Simulation summary

Within DFT (PBE), Ga₅P₃As₂ (No. 160) is found to have a length of lattice vector a of 3.960 Å, a lattice parameter c of 48.51 Å, a crystallographic density Dx of 4.471 g/cm³, a mean NN distance of 2.407 Å, a minimum first-shell distance around P of 2.383 Å and a maximum distance from P to its first-shell neighbors of 2.412 Å.
Within rev-vdW-DF2, GST-124 (No. 160) (+3% biaxial strain in the (0001) plane) is found to have a length of lattice vector a of 4.407 Å, a lattice parameter c of 39.98 Å, a crystallographic density Dx of 6.123 g/cm³, a mean NN distance of 3.023 Å, a minimum first-shell distance around Sb of 3.041 Å and a maximum distance from Sb to its first-shell neighbors of 3.237 Å. Measurements on unstrained GeSb2Te4 (stable, layered, R-3m) find a density of 6.467 g/cm³ (calculated from lattice parameters).
Within r2SCAN meta-GGA, famatinite (Cu₃SbS₄) (+0.75% biaxial strain in the (001) plane) is found to have a length of lattice vector a of 5.412 Å, a lattice parameter c of 10.63 Å, a crystallographic density Dx of 4.699 g/cm³, a mean NN distance of 2.311 Å, a minimum first-shell distance around S of 2.291 Å and a maximum distance from S to its first-shell neighbors of 2.442 Å. When unstrained Cu3SbS4 (I-42m) is measured, a = 5.38 Å (298 K). When unstrained Cu3SbS4 (famatinite, I-42m) is measured, the density is 4.687 g/cm³ (299 K, X-ray density).
Within DFT (PBE), CuPt-ordered Ga₂AsSb (No. 160) (-2% uniaxial strain along [1-100]) is found to have a length of lattice vector a of 4.180 Å, a lattice parameter c of 20.82 Å, a crystallographic density Dx of 5.247 g/cm³, a mean NN distance of 2.531 Å, a minimum first-shell distance around Ga of 2.487 Å and a maximum distance from Ga to its first-shell neighbors of 2.689 Å.
lithium ferrophosphate (No. 82) (no spin) was studied in DFT (PBEsol), where its length of lattice vector a equals 4.295 Å, its lattice parameter c equals 8.828 Å, its crystallographic density Dx equals 3.217 g/cm³ and its mean NN distance equals 1.664 Å. Experiment gives LiFePO4 (triphylite, Pnma) a density of 3.6 g/cm³.
Ni₃Pt₅Si₈ (No. 6) (at 4.5 GPa) was studied in DFT (PBEsol), where its length of lattice vector a equals 5.337 Å, its b-axis lattice constant equals 3.488 Å, its lattice parameter c equals 11.59 Å, its crystallographic density Dx equals 10.60 g/cm³, its mean NN distance equals 2.338 Å and its mean Ni-site bond distance (CN = 10) equals 2.530 Å.
dicobalt titanate (No. 74) was studied in PBE+U, where its length of lattice vector a equals 5.955 Å, its b-axis lattice constant equals 6.013 Å and its lattice parameter c equals 8.615 Å.
Within DFT (PBEsol), Ti₂PbBaO₆ (No. 25) (-1% uniaxial strain along [001]) is found to have a length of lattice vector a of 3.936 Å, a b-axis lattice constant of 7.859 Å, a lattice parameter c of 4.062 Å, a crystallographic density Dx of 7.086 g/cm³, a mean NN distance of 2.043 Å and a minimum first-shell distance around Pb of 2.529 Å.
CoFePb₂O₆ (No. 225) was studied in DFT-LDA, where its length of lattice vector a equals 7.509 Å, its crystallographic density Dx equals 9.806 g/cm³, its mean NN distance equals 2.033 Å, its minimum first-shell distance around O equals 1.877 Å and its maximum distance from O to its first-shell neighbors equals 1.877 Å.
Ag₄Se₃ (No. 166) was studied in DFT (PBEsol), where its length of lattice vector a equals 4.027 Å, its lattice parameter c equals 29.99 Å, its crystallographic density Dx equals 7.907 g/cm³ and its mean NN distance equals 2.696 Å.
Within DFT-LDA, Ga₃AsSb₂ (No. 119) (+1.5% biaxial strain in the (001) plane) is found to have a length of lattice vector a of 4.251 Å, a lattice parameter c of 17.40 Å, a crystallographic density Dx of 5.573 g/cm³, a mean NN distance of 2.556 Å, a minimum first-shell distance around As of 2.504 Å and a maximum distance from As to its first-shell neighbors of 2.504 Å.
Mg3ZnO4 (R3m) (-1% biaxial strain in the (0001) plane) was studied in DFT (PBE), where its length of lattice vector a equals 2.977 Å, its lattice parameter c equals 60.45 Å, its crystallographic density Dx equals 4.344 g/cm³, its mean NN distance equals 2.120 Å, its minimum first-shell distance around Zn equals 2.144 Å and its maximum distance from Zn to its first-shell neighbors equals 2.154 Å.
Within r2SCAN meta-GGA, a 2D sheet of GeSnS₂Se₂ (+1.2% uniaxial strain along a shortest lattice vector) is found to have a length of lattice vector a of 3.683 Å, a b-axis lattice constant of 6.279 Å, a mean NN distance of 2.500 Å, a height difference Δz between the highest and lowest atoms of 3.099 Å, a minimum first-shell distance around S of 2.405 Å and a maximum distance from S to its first-shell neighbors of 2.580 Å.
Within DFT (PBE), Ag7Cu5Sn3Sb (Pmm2) is found to have a length of lattice vector a of 4.611 Å, a b-axis lattice constant of 5.830 Å, a lattice parameter c of 10.51 Å, a crystallographic density Dx of 9.110 g/cm³, a mean NN distance of 2.812 Å and a minimum first-shell distance around Ag of 2.752 Å.
L12 Ni₃Pt (at 2 GPa) was studied in DFT (PBE), where its length of lattice vector a equals 3.643 Å, its crystallographic density Dx equals 12.74 g/cm³, its mean NN distance equals 2.576 Å, its minimum first-shell distance around Ni equals 2.576 Å, its maximum distance from Ni to its first-shell neighbors equals 2.576 Å and its volume change equals -0.935 %. Experiment gives Ni3Pt (L1_2, Pm-3m) at ambient pressure a = 3.65 Å.
Within PBE+D3(BJ), NiAs-type molybdenum mononitride is found to have a length of lattice vector a of 2.829 Å, a lattice parameter c of 5.658 Å, a crystallographic density Dx of 9.313 g/cm³, a mean NN distance of 2.161 Å and a minimum pair distance r_min around Mo sites of 2.161 Å. Experimentally, MoN (phase not stated) has a density of 9180 kg/m³.